Simulation summary

Q: What does r²SCAN+rVV10 give for CeN2H2 (P-3m1) (without spin polarization)?
A: The E_form is -0.86 eV/atom.

Q: What does BEEF-vdW give for FeTiSi (Ima2)?
A: The E_form is -0.69 eV/atom.

Q: What does r²SCAN+rVV10 give for Sc2Pd2Hg (P4mm)?
A: The E_form is -0.71 eV/atom.

Q: What does r2SCAN give for L21 AlZrNi2?
A: The E_form is -0.61 eV/atom.

Task: estimate the r2SCAN result for AuBaSi (P213).
Answer: E_form -0.70 eV/atom

Q: What does r2SCAN give for NiBaSi (Pnma)?
A: The E_form is -0.48 eV/atom.

Q: What does r²SCAN+D4 give for BN (P-6m2)?
A: The E_form is -1.40 eV/atom.
Experiment gives BN (phase not stated) a formation enthalpy of -251 kJ/mol (298 K, fluorine bomb calorimetry).

Q: What does r2SCAN give for ThP2S6 (P42/m)?
A: The E_form is -1.00 eV/atom.

Q: What does r2SCAN give for La2PdAu (P21/m)?
A: The E_form is -0.87 eV/atom.

Task: estimate the r2SCAN result for PtPdRh2 (R3m).
Answer: E_form 0.01 eV/atom

Q: What does r2SCAN give for ZrAg2F6 (Pmn21)?
A: The E_form is -2.77 eV/atom.

Q: What does r2SCAN give for Cs3LaAs2O7 (P3m1)?
A: The E_form is -2.19 eV/atom.

Q: What does r2SCAN give for CuCa2Si (Amm2)?
A: The E_form is -0.36 eV/atom.

Task: estimate the r2SCAN result for Mo3Ge4Si2 (I4/mmm).
Answer: E_form -0.20 eV/atom

Task: estimate the r2SCAN result for Ru3BaC (Pm-3m).
Answer: E_form 0.62 eV/atom

Task: estimate the r2SCAN result for CaLiH3 (I4/mcm).
Answer: E_form -0.56 eV/atom